compound, symmetry, system, method, remark, result
gas-phase silylation Si(CH3)3(N(CH3)2) + Si2H6 → CH3N(CH3)Si(CH3)2SiH3 + SiH3CH3, -, -, PBE0-D3(BJ)//ωB97X-D3(BJ), not checked against measurements, H(products) − H(reactants) at 298 K 8.6 kJ/mol
decomposition of adsorbed COOH to adsorbed CO and adsorbed OH on N/Ti-terminated TiN(100), -, -, harmonic transition-state theory on RPBE//rev-vdW-DF2, the saddle is mainly another motion than the bond's breaking, "log10 k_f(200 °C) in s⁻¹ 8.1; log10 k_f(300 °C) in s⁻¹ 8.9; log10 k_f(400 °C) in s⁻¹ 9.5; log10 of the reverse rate coefficient in s⁻¹ per surface site at 300 °C, for unit coverages of the reacting species 2.1"
clean (111) facet of Cu, -, "pivalic acid adsorbed, 0.88 nm² surface unit cell", r2SCAN+rVV10, -, "shortest O–Cu distance between the molecule and the surface (O in the molecule, Cu in the surface) 2.08 angstrom; net molecular charge in the adsorbed state (Bader partitioning) -0.04 e"
substitutional N at the O site in amorphous InGaZnO4, -, "oxygen site, original nearest neighbors: Ga 2.02 Å, In 2.11 Å, In 2.16 Å, In 2.29 Å", r2SCAN, "a learned potential made the glass; not checked against measurements, and a related check on crystals missed; a single hole may be bound too weakly; one site in one model", (0/-1) charge transition level below the CBM 0.85 eV; acceptor ionization energy (0/-1) 0.69 eV
a-In–Ga–Zn–O with cation ratio In:Ga:Zn = 5:1:3, -, "O atom (bonded to 3 In at 2.12 to 2.26 Å), defect-free quenched configuration #2", HSE06 on r2SCAN geometries, such values missed their lab check; a learned potential made the glass, C_Q (e²qQ/h) of ¹⁷O 6.80 MHz
the gas-phase reaction Rh(C5Me5)(cod) + H2 → RhH(cod) + C5Me5H, -, "cod: 1,5-cyclooctadiene", transition-state theory on ωB97M(2)//PBE0-D3(BJ), not checked against measurements; the saddle lies below the separated products; far from the other functionals; oxidative addition wasn't searched, log10 of the pseudo-first-order rate coefficient (s⁻¹) at 200 °C under 100 Pa of the co-reactant -17.8; log10 of the pseudo-first-order rate coefficient (s⁻¹) at 300 °C under 100 Pa of the co-reactant -14.1; log10 of the pseudo-first-order rate coefficient (s⁻¹) at 400 °C under 100 Pa of the co-reactant -11.5
hexagonal Os, No. 194, "substrate-free layer, 4.97 nm thick, parallel to the (0001) plane, 23-layer slab", PBEsol + non-self-consistent spin-orbit coupling on rescaled r2SCAN geometries, -, density of states at the Fermi level 0.670 states/(eV atom)
restructured variant of non-crystalline Si3N4 carrying both NH and F, -, "one impact of a neutral 25 eV Ar atom, incident along the normal, on a line that passes 0.33 Å from H 1.0 Å below the top and 0.78 Å from N 1.8 Å below the top, slab at 0 K, at the moment of the greatest force on the projectile", r2SCAN, "not checked against measurements; one trajectory, not a mean; a learned potential made the glass", system potential energy measured from that of the unperturbed target and the free projectile 8.04 eV
V_S defect in the vicinity of the interface between hBN and the MoS2 monolayer, -, "1.5 Å into monolayer MoS2 from interface 2, site bonded to 3 Mo", HSE06+D3(BJ), one site in one model, "net spin moment of the cell at charge -2 2 Bohr magnetons; R_min(Mo-Mo) across the vacancy (charge -2) 3.16 angstrom; maximum Hirshfeld spin moment on a single atom (Mo), charge state -2 0.68 Bohr magnetons"
AlCpCl2 adsorbed on Al-terminated RuAl(100), -, -, RPBE//rev-vdW-DF2, the same calculation in rev-vdW-DF2 missed its lab check on binding energies, "harmonic-oscillator adsorption free energy at 10 Pa, 200 °C 0.13 eV; harmonic-oscillator adsorption free energy at 10 Pa, 300 °C 0.41 eV; harmonic-oscillator adsorption free energy at 10 Pa, 400 °C 0.69 eV"
isolated neutral N–Tl atom pair, -, lowest-energy electronic state found, scalar-relativistic r2SCAN, -, energy of the next electron configuration found above the lowest at 1.5 Å separation 0.93 eV; energy of the next electron configuration found above the lowest at 1.6 Å separation 0.27 eV; energy of the next electron configuration found above the lowest at 1.8 Å separation 0.78 eV; energy of the next electron configuration found above the lowest at 2 Å separation 0.25 eV
"initially bare RuO2(110), after replacing 7.7 O per nm² by 2 Cl each", -, 1.18 nm² cell, r2SCAN+rVV10, "a rebuilt layer, which a real surface needn't reach; its electronic state is in doubt", "avg. Bader partial charge prior to modification, surface Ru binding 2 added Cl 1.87 e; average Bader charge on surface Ru atoms with 2 added Cl, after surface modification 1.72 e; mean d(Ru–O) of intact back bonds, pre-modification, surface Ru receiving 2 added Cl 1.973 angstrom; ⟨d(Ru–O)⟩ of the intact back bonds after modification for surface Ru bonded to 2 of the added Cl atoms 1.949 angstrom"
isolated neutral Ge–As atom pair, -, "lowest-energy state found, with respect to the isolated atoms", scalar-relativistic ωB97M-V, not checked against measurements, E_int at R = 0.25 Å 10705.6 eV; E_int at R = 0.3 Å 7013.7 eV; E_int at R = 0.35 Å 4633.5 eV; E_int at R = 0.4 Å 3202.9 eV; E_int at R = 0.45 Å 2301.7 eV; E_int at R = 0.5 Å 1675.9 eV
"Y,F-codoped polar orthorhombic Hf0.5Zr0.5O2 (Pca2₁) with Y on 6.25% of cation sites and F on 3.12% of anion sites", -, "zero stress, single Hf15Zr15Y2O62F2 SQS, homogeneous polarization switching via the tetragonal phase", r2SCAN+rVV10, this method missed its lab check; real films switch at far lower fields, "intrinsic coercive field from the maximum slope of the switching path, forward 13.1 MV/cm; intrinsic E_c from the steepest slope of the path (backward) 12.4 MV/cm"
diamond cubic Si, Fd-3m, "Al on Si's site next to a vacancy of Si, charge -2, spin 1/2, about C2h symmetry, nucleus: Si with 4 Si at 2.34 to 2.37 Å, 2.36 Å from the atom with the most spin, mean of 4 alike", DD-PBE0 on HSE06 geometries, -, spin density integrated over the atom's Voronoi cell 0.020 electrons
wurtzite AlN, P63mc, "Pd on Al's site, neutral, 3 unpaired electrons, averaged over directions", PBEsol (partly with r2SCAN force constants) + T-matrix and Boltzmann transport, the same calculation in r2SCAN missed its lab check; leaves out scattering by the defect's spin or reorientation, concentration of defects at which the phonon thermal conductivity at 300 K falls by 10% 2.4e+18 per cm³; concentration of defects at which the phonon thermal conductivity at 300 K falls by 50% 5.4e+19 per cm³